When CuPd5AuSn in Amm2 is calculated with DFT-LDA (remark: doubtful: it includes the strain energy of another functional's geometry), the alloy formation enthalpy from the P-6m2 parent compounds Cu6AuSn and Pd6AuSn is -42.65 meV atom⁻¹.